DFT results

r2SCAN+SOC predicts that Sc3VO7 (space group C2221) has an intrinsic Seebeck coefficient at 900 K of 88 μV/K.